Computed values

## VMn2 [I4/mmm]
PET-OMat-S (machine-learned potential) results
B0: 192 GPa